Simulation summary

W2B (I4/mcm, #140), (1 0 1) slab by DFT-r2SCAN => surface energy 3.50 J/m²
Ca6Cd2As2S5 (R-3m, #166), (0001) slab by r2SCAN+rVV10 => surface energy 0.75 J/m²
CuAl3PN5 (P21), (101) surface by DFT-r2SCAN => surface energy 2.07 J/m²
KCuAu4 (Cmmm, #65), (1 0 0) slab by DFT-r2SCAN => surface energy 0.85 J/m²
Pd4Pt4Bi (I4/mmm, #139), (2 1 1) slab by r2SCAN+rVV10 => surface energy 1.91 J/m²
YIrZn (Cmcm), (011) surface by DFT-r2SCAN => surface energy 1.33 J/m²
TlMoReO7 (Cmc2_1, #36), (0 1 0) slab by r2SCAN+U+rVV10 => surface energy 0.26 J/m²
W2OsN (P6_3/mmc, #194), (0001) slab by DFT-r2SCAN => surface energy 2.66 J/m²
MgAl2Te3Se (Aem2, #39), (2 1 1) slab by r2SCAN+rVV10 => surface energy 0.53 J/m²
BeZn2Si3As6 (I-42d, #122), (1 0 7) slab by DFT-r2SCAN (remark: may be polar) => surface energy 0.93 J/m²
MgZrS2 (P6_3/mmc, #194), (10-12) slab by DFT-r2SCAN => surface energy 1.26 J/m²
Ni7RhAs7Se8S (P1, #1), (1 0 0) slab by DFT-r2SCAN => surface energy 0.44 J/m²
NiAl2GeO6 (R3), (01-12) surface by r2SCAN+U => surface energy 1.67 J/m²
ZrIrSi (Pnma, #62), (0 1 3) slab by DFT-PBEsol => surface energy 2.43 J/m²
GaAl4N5 (R3m, #160), (10-14) slab by r2SCAN+rVV10 (remark: may be polar) => surface energy 2.85 J/m²
Co2ZrIn (Fm-3m, #225), (1 1 0) slab by DFT-r2SCAN => surface energy 1.90 J/m²
chalcopyrite ZnSnN2, (1 0 2) slab by DFT-r2SCAN => surface energy 1.76 J/m²
Cs13LiMgGe16 (P2_1/c, #14), (1 0 -2) slab by DFT-r2SCAN => surface energy 0.28 J/m²
Al5As3S3 (Pmc2_1, #26), (2 1 0) slab by r2SCAN+rVV10 => surface energy 0.75 J/m²
CuAlS2 (Pna2_1, #33), (1 2 0) slab by r2SCAN+rVV10 => surface energy 0.78 J/m²
Ta3Ir4Al2Sb3 (P-42m, #111), (1 1 0) slab by r2SCAN+rVV10 => surface energy 2.25 J/m²
Ca2Ag17 (R-3m, #166), (11-20) slab by DFT-r2SCAN => surface energy 0.87 J/m²
Th3Pd2Ge4 (C2/m), (40-1) surface by DFT-r2SCAN => surface energy 1.20 J/m²
TaRe2 (I4/mmm, #139), (1 1 0) slab by DFT-r2SCAN => surface energy 3.00 J/m²